Computed values

| Crystal | System | Functional | Remark | Reactive adsorption energy from the gas (negative if exothermic) [eV] |
|---|---|---|---|---|
| AlMeCl2 adsorbed on bare Co(0001) | coverage 1.19 per nm², reacted: split into AlCH3 (on Co) and 2 × Cl (on Co), 2 Al-Cl bonds opened | rev-vdW-DF2 | the same calculation in r2SCAN+rVV10 missed its lab check; counts from the monomer, though the vapour can be largely dimers | -2.12 |
| NH on α-quartz SiO2(0001) with 9.7 geminal silanols per nm² | coverage 0.70 per nm², reacted: NOH2 (with OH from the surface, on Si) | ωB97M-V//r2SCAN+rVV10 | the same calculation in r2SCAN+rVV10 missed its lab check; other products may be lower | -1.38 |
| SiH3Cl adsorbate on a bare α-Al2O3(0001) slab | coverage 0.73 per nm², reacted: split into SiH3 (on O) and Cl (on Al), 1 Si-Cl bond opened | r2SCAN+rVV10 | not checked against measurements; other products may be lower | -2.02 |
| HCl on hydroxylated β-Ga2O3(010) with 5.8 μ1-OH and 5.8 bridging OH per nm² | coverage 0.73 per nm², reacted: split into Cl (on Ga) and H (on O), 1 Cl-H bond opened | rev-vdW-DF2//r2SCAN+rVV10 | not checked against measurements; other products may be lower | -1.25 |
| H2O2 adsorbed on Si(100)-(2×1), with one Cl on each dimer atom | coverage 0.85 per nm², reacted: split into OH2 (unbound) and O (on Si), 1 O-O and 1 O-H bonds opened and 1 O-H bond formed | r2SCAN+rVV10 | not checked against measurements; other products may be lower | -5.64 |
| hexafluoroacetylacetone (enol) adsorbed on bare TiN(100) | coverage 0.86 per nm², reacted: split into C5H2O2F5 (on Ti) and F (on Ti), 1 C-F bond opened | vdW-DF2 | the same calculation in r2SCAN+rVV10 missed its lab check; other products may be lower | -4.11 |
| HCl on a GaN(0001) slab with NH2 on three out of four top Ga atoms and NH3 on the others | coverage 0.95 per nm², reacted: split into Cl (unbound) and H (on N), 1 Cl-H bond opened | rev-vdW-DF2//r2SCAN+rVV10 | not checked against measurements; the slab has an unscreened polarization field; other products may be lower | -1.07 |
| atomic N adsorbed on aminated monoclinic HfO2(001), with 3.8 bridging NH2 and 3.8 bridging OH per nm² | coverage 0.95 per nm², reacted: N2H2 (with NH2 from the surface, on Hf) | HSE06-D3//r2SCAN+rVV10 | not checked against measurements; the surface is metastable, as it has a lower form; other products may be lower | -2.85 |
| HF precursor or reactant on a fluorinated hexagonal wurtzite ZnO(10-10) surface with 11.9 fluorine atoms per nm² | coverage 0.75 per nm², reacted: split into F (on Zn) and H (on O), 1 F-H bond opened | ωB97M-V//r2SCAN+rVV10 | not checked against measurements; the surface is metastable, as it has a lower form; other products may be lower | -1.26 |
| H2O adsorbed on amorphous Si3N4 with 4.3 F and 4.3 NH per nm² | coverage 0.86 per nm², reacted: split into OH (on Si) and H (on N), 1 O-H bond opened | r2SCAN+rVV10 | not checked against measurements; one small patch, and a learned potential made the glass; the surface is metastable, as it has a lower form; other products may be lower | -1.68 |
| ZnMe2 adsorbed on bare Ge(100), with buckled dimers (p(2×2)) | coverage 0.78 per nm², reacted: split into ZnCH3 (on Ge) and CH3 (on Ge), 1 Zn-C bond opened | r2SCAN+rVV10 | this method missed its lab check; other products may be lower | -2.03 |
| (CH3)2AlCl adsorbed on unterminated Ru(0001) | coverage 0.99 per nm², reacted: split into AlCH3 (on Ru), CH3 (on Ru) and Cl (on Ru), 1 Al-C and 1 Al-Cl bonds opened | rev-vdW-DF2 | the same calculation in r2SCAN+rVV10 missed its lab check; counts from the monomer, though the vapour can be largely dimers; other products may be lower | -2.90 |
| HfCp(NMe2)3 adsorbed on bare Si0.5Ge0.5(100), with buckled dimers (p(2×2)) | coverage 0.82 per nm², reacted: split into HfC9H17N2 (on Ge) and C2H6N (on Si), 1 Hf-N bond opened | ωB97M-V//r2SCAN+rVV10 | the same calculation in r2SCAN+rVV10 missed its lab check; one random arrangement of the alloy; other products may be lower | -3.01 |
| NEt3 adsorbed on hydroxylated anatase TiO2(001), with 4.7 terminal OH per nm² | coverage 0.78 per nm², reacted: C6H16N (with H from the surface, unbound) | r2SCAN+rVV10 | not checked against measurements; the real surface's reconstruction is left out; other products may be lower | -1.43 |